Computed values

Crystal, Symmetry, System, Theory, DOS within ~0.4 eV of E_F [states/eV per atom]
Zr3N2, C2/m, -, r²SCAN, 0.419
Sc3IrGa3, C2/m, "Hg substituting for Ga (Hg_{Ga}) (next to 1 Ga and 3 Ir), 1 in every 18 substituted", HSE, 0.468